crystal	symmetry	system	theory	remark	Rh-rich equilibrium activation enthalpy of diffusion via V_Si, with its most stable site as the zero of energy [eV]	activation energy for Si-vacancy-mediated diffusion at equilibrium under Si-rich conditions, referenced to the most stable site [eV]
rhodium silicide	Pnma, No. 62	K impurity, rich limits set by the pure elements or spontaneous vacancies, ignoring other compounds	optB86b-vdW on r²SCAN geometries	the same calculation in r2SCAN missed its lab check; this route is in doubt	2.17	4.92